First-principles data

| formula | system | functional | remark | result |
|---|---|---|---|---|
| α-cristobalite SiO2(101) surface with 4.9 single silanol groups per nm² | O atom (in C10H24N3O3W; bonded to O and C) of the adsorbed product of the step O-W(NtBu)2(NMe2)* + O3 → O-W(NtBu)2(NMeCH2-OOOH)* (earlier: W(NtBu)2(NMe2)2 binds at O-H and loses NMe2 as HNMe2), θ = 0.61 nm⁻² | r2SCAN ΔSCF on r2SCAN+rVV10 geometries | its lab check passed, but had no case like this; the product may have lower forms; less sure, as electrons probably drifted into a level that the hole pulls down | BE(O 1s) relative to E_vac of the surface prior to adsorption (single-line experimental calibration) 539.35 eV; O 1s core-level shift with respect to the substrate line 1.38 eV; relaxation contribution to the O 1s chemical shift with respect to the substrate peak -0.64 eV |
| hydroxylated hexagonal La2O3(0001) surface at a coverage of 10.0 OH nm⁻² | surface O atom (bonded to 5 La; 3.3 Å below the adsorbate-free surface's top heavy atom) beside the adsorbed product of the step O-AlCl2* + H2O → O-AlCl(OH)* + HCl (earlier: AlCl3 monomer binds at O-H and loses Cl as HCl), θ = 0.83 nm⁻² | HSE06 ΔSCF on r2SCAN+rVV10 geometries | its lab check passed, but had no case like this; one of several forms of this termination; the surface is metastable, as it has a lower form; the product may have lower forms; a little less sure, as it converged slowly | BE(O 1s) relative to E_vac of the surface prior to adsorption (single-line experimental calibration) 531.52 eV |
| bare w-ZnO(10-10) | surface O atom (bonded to 3 Zn, and to Ge of the adsorbate; level with the adsorbate-free surface's top heavy atom) beside reacted GeH4 (split into GeH3 (on O) and H (on Zn)), θ = 0.75 nm⁻² | PBEsol ΔSCF on r2SCAN+rVV10 geometries | its lab check passed, but had no case like this; other products may be lower | BE(O 1s) relative to E_vac of the surface prior to adsorption (single-line experimental calibration) 536.45 eV; O 1s core-level shift with respect to the substrate line 0.83 eV |
| amorphous InGaZnO4 with a surface OH density of 6.9 nm⁻² | surface O atom (bonded to H, and to Zr of the adsorbate; accepting an H bond from O, donating an H bond to O; 1.5 Å below the adsorbate-free surface's top heavy atom) beside the adsorbed product of the step O-H* + O-Zr(NMe2)3* → (O)2Zr(NMe2)2* + HNMe2 (earlier: Zr(NMe2)4 binds at O-H and loses NMe2 as HNMe2), θ = 0.86 nm⁻² | PBEsol ΔSCF on r2SCAN+rVV10 geometries | its lab check passed, but had no case like this; one small patch, and a learned potential made the glass; the surface is metastable, as it has a lower form; the product may have lower forms | BE(O 1s) relative to E_vac of the surface prior to adsorption (single-line experimental calibration) 535.12 eV; O 1s core-level shift with respect to the substrate line 0.47 eV |
| β-Si3N4 (0001) facet functionalized with OH at 6.0/nm² and NH at 6.0/nm² | surface O atom (bonded to Si, and to Hf of the adsorbate; accepting an H bond from N; 0.1 Å above the adsorbate-free surface's top heavy atom) beside reacted Hf(NEtMe)4 (turned into C12H33HfN4 (with H from the slab, on O)), θ = 0.67 nm⁻² | r2SCAN ΔSCF on r2SCAN+rVV10 geometries | its lab check passed, but had no case like this; the surface is metastable, as it has a lower form; other products may be lower | BE(O 1s) relative to E_vac of the surface prior to adsorption (single-line experimental calibration) 536.07 eV |
| hydroxylated bixbyite In2O3(111) substrate with 3.4 × 10¹⁴ bridging OH groups/cm² | surface O atom (bonded to In, and to Sn of the adsorbate; accepting an H bond from O; 0.7 Å above the adsorbate-free surface's top heavy atom) beside the adsorbed product of the step O-Sn(NMe2)3* + H2O → O-Sn(NMe2)2(OH)* + HNMe2 (earlier: Sn(NMe2)4 binds at O-H and loses NMe2 as HNMe2), θ = 0.56 nm⁻² | HSE06 ΔSCF on r2SCAN+rVV10 geometries | its lab check passed, but had no case like this; the product may have lower forms | BE(O 1s) relative to E_vac of the surface prior to adsorption (single-line experimental calibration) 533.65 eV; O 1s core-level shift with respect to the substrate line -0.17 eV |
| bare, unpassivated (110) In0.5Ga0.5As | O atom (bonded to 2 O) of intact adsorbed O3, θ = 0.69 nm⁻² | HSE06 ΔSCF on r2SCAN+rVV10 geometries | its lab check passed, but had no case like this; the alloy is an ordered stand-in; at best metastable, as a reacted form is lower; less sure, as electrons probably drifted into a level that the hole pulls down | BE(O 1s) relative to E_vac of the surface prior to adsorption (single-line experimental calibration) 538.17 eV |
| clean monoclinic HfO2(001) slab | surface O atom (bonded to Hf, and to Al of the adsorbate; 0.7 Å above the adsorbate-free surface's top heavy atom) beside reacted AlCl3 (split into AlCl2 (on Hf and O) and Cl (on Hf)), θ = 0.95 nm⁻² | r2SCAN ΔSCF on r2SCAN+rVV10 geometries | its lab check passed, but had no case like this; the surface is metastable, as it has a lower form; other products may be lower | BE(O 1s) relative to E_vac of the surface prior to adsorption (single-line experimental calibration) 535.38 eV; O 1s core-level shift with respect to the substrate line -0.66 eV; O 1s initial-state shift vs. the substrate line -1.19 eV; relaxation contribution to the O 1s chemical shift with respect to the substrate peak 0.53 eV |
| hydroxylated monoclinic ZrO2(001), with 7.5 bridging OH per nm² | surface O atom (bonded to 2 Zr, and to Hf of the adsorbate; 0.3 Å below the adsorbate-free surface's top heavy atom) beside the adsorbed product of the step O-Hf(C5H5)(NMe2)2* + H2O → O-Hf(C5H5)(NMe2)(OH)* + HNMe2 (earlier: HfCp(NMe2)3 binds at O-H and loses NMe2 as HNMe2), coverage 0.93 per nm² | HSE06 ΔSCF on r2SCAN+rVV10 geometries | its lab check passed, but had no case like this; the product may have lower forms | BE(O 1s) relative to E_vac of the surface prior to adsorption (single-line experimental calibration) 535.02 eV; O 1s core-level shift with respect to the substrate line -0.02 eV |
| hydroxylated α-Al2O3(0001) (15.3 bridging OH/nm²) | surface O atom (bonded to 2 Al, and to W of the adsorbate; accepting an H bond from O; level with the adsorbate-free surface's top heavy atom) beside the adsorbed product of the step O-WCl4* + H2O → O-WCl3(OH)* + HCl (earlier: WCl5 binds at O-H and loses Cl as HCl), θ = 0.73 nm⁻² | r2SCAN ΔSCF on r2SCAN+rVV10 geometries | its lab check passed, but had no case like this; the product may have lower forms | BE(O 1s) relative to E_vac of the surface prior to adsorption (single-line experimental calibration) 534.52 eV; O 1s core-level shift with respect to the substrate line 0.28 eV; O 1s initial-state shift vs. the substrate line 0.80 eV; relaxation contribution to the O 1s chemical shift with respect to the substrate peak -0.52 eV |
| amorphous SiO2 sandwiched between Mo(110) electrodes with 1.8 additional O atoms/nm² | O atom (bonded to 2 Si at 1.64 to 1.66 Å with an angle of 123°; 2.8 Å from the defect's centre; 3.2 Å into the amorphous SiO2 from the electrode's outer plane) at N on O's site (1.5 Å outside the electrode's outer plane) in a stack | PBEsol ΔSCF on r2SCAN geometries | atoms' shifts narrowly missed their lab check; one small model of the interface; the stack has a lower, rebuilt form; the oxide's binding energies are probably too high | Fermi-level-referenced O 1s binding energy (calibrated with one measured line) 531.90 eV |
| β-phase Ga2O3 (010) facet with a hydroxyl layer of 5.8 terminally bound and 5.8 bridge-bonded OH per nm² | surface O atom (bonded to Ga, and to Hf of the adsorbate; 0.1 Å below the adsorbate-free surface's top heavy atom) beside reacted HfCp(NMe2)3 (turned into C11H25HfN3 (with H2 from the slab, on O)), θ = 0.73 nm⁻² | PBEsol ΔSCF on r2SCAN+rVV10 geometries | its lab check passed, but had no case like this; other products may be lower | BE(O 1s) relative to E_vac of the surface prior to adsorption (single-line experimental calibration) 535.16 eV; O 1s core-level shift with respect to the substrate line -0.61 eV |